{"formula": "KTa3S6", "sg": "P-62m", "xc": "vdW-DF-cx", "density [g/cm³]": 5.52, "energy above competing phases [meV/atom]": -47, "states at Fermi level [per eV per atom]": 0.46}
{"formula": "Zn2P2Se6", "sg": "P-31c", "xc": "r2SCAN+rVV10", "density [g/cm³]": 4.86, "energy above competing phases [meV/atom]": -13, "cohesive energy [eV/atom]": 3.05}
{"formula": "VNiP", "sg": "Pnma", "xc": "r²SCAN", "density [g/cm³]": 6.67, "energy above competing phases [meV/atom]": -38, "cohesive energy [eV/atom]": 5.07, "states at Fermi level [per eV per atom]": 0.50}
{"formula": "RuAs", "sg": "Pnma", "xc": "r²SCAN", "density [g/cm³]": 9.60, "energy above competing phases [meV/atom]": 32, "cohesive energy [eV/atom]": 4.89, "states at Fermi level [per eV per atom]": 0.18}